Computed values

DFT (LDA) run on tetragonal AlCuSe2 (101) (P42/m, No. 84), 16.7 Å thin film finished: electron affinity = 3.64 eV
PBEsol+D3(BJ) run on trigonal TlPbCsBr6 (11-20) (P312, No. 149), 11.3 Å thin film finished: electron affinity = 4.77 eV
DFT (LDA) run on tetragonal AuK5I4 (110) (I4/mmm, No. 139), 13.9 Å thin film finished: electron affinity = 2.24 eV
hybrid DFT (HSE06) run on trigonal NiBa2F6 (0001) (P-3m1, No. 164), 9.0 Å thin film finished: electron affinity = 0.49 eV
DFT-PBEsol run on monoclinic Sr4BaO5 (010) (C2/m, No. 12), 3.7 Å thin film finished: electron affinity = 1.24 eV
DFT-PBEsol run on tetragonal Mg2BaAs2 (100) (I4/mmm, No. 139), 12.9 Å thin film finished: electron affinity = 3.37 eV
DFT (LDA) run on hexagonal TlBa2PCl2 (11-20) (P-6m2, No. 187), 4.4 Å thin film finished: electron affinity = 2.84 eV
BEEF-vdW run on RhNiP (P4/nmm), (100) surface, 5.2 Å film finished: electron affinity = 5.13 eV
r2SCAN+SOC run on trigonal Y3As2Bi (10-10) (P-3m1, No. 164), 7.2 Å thin film finished: electron affinity = 3.66 eV
DFT (LDA) run on orthorhombic CuYS2 (001) (P212121, No. 19), 18.5 Å thin film finished: electron affinity = 4.61 eV
DFT-PBEsol run on tetragonal InKTe2 (100) (I4/mcm, No. 140), 4.3 Å thin film finished: electron affinity = 3.41 eV
DFT (LDA) run on Ga2TeS, neutral S vacancy in a sheet, 48-atom cell (remark: doubtful) finished: electron affinity = 4.30 eV
r2SCAN+D3(BJ) run on monoclinic Sb6SeTe8 (C2/m, No. 12), two-dimensional crystal, thickness 1 layer finished: electron affinity = 4.24 eV
SG4 run on Mg2HgZnTe4 (P3m1), (11-20) surface, 6.7 Å film finished: electron affinity = 3.49 eV
HISS run on monoclinic AlGa2BAs4 (010) (Cm, No. 8), 7.7 Å thin film finished: electron affinity = 4.07 eV
DFT (r2SCAN) run on tetragonal HgAg2GeSe4 (100) (I-42m, No. 121), 5.9 Å thin film finished: electron affinity = 4.49 eV
r2SCAN+rVV10 run on 14H-PbI2 (P3m1), sheet, 2 layers finished: electron affinity = 3.73 eV
r2SCAN+D3(BJ) run on AgC4N3 (Ima2), sheet, 2 layers finished: electron affinity = 2.63 eV
N12 run on monoclinic CdCu2GeSeTe3 (010) (Cm, No. 8), 4.3 Å thin film finished: electron affinity = 3.79 eV
DFT (LDA) run on tetragonal InLi2SbSe4 (100) (I-4m2, No. 119), 11.1 Å thin film finished: electron affinity = 4.86 eV
DFT (r2SCAN) run on hexagonal SrHOBr (11-20) (P63mc, No. 186), 8.3 Å thin film finished: electron affinity = 1.45 eV
HSE12s run on trigonal SrLi2Se2 (11-20) (P-3m1, No. 164), 10.7 Å thin film finished: electron affinity = 1.88 eV
r2SCAN+D3(BJ)+SOC run on rhombohedral Ga2RaBr6 (R3, No. 146), two-dimensional crystal, 4 monolayers (remark: doubtful) finished: electron affinity = 3.49 eV
HISS+SOC run on rhombohedral ZnCaSbH (11-20) (R-3m, No. 166), 8.6 Å thin film finished: electron affinity = 2.78 eV